Simulation summary

Formula; Space group; Functional; m_e* [mₑ]
BN₂Sc; Pmm2; r²SCAN+rVV10; 0.52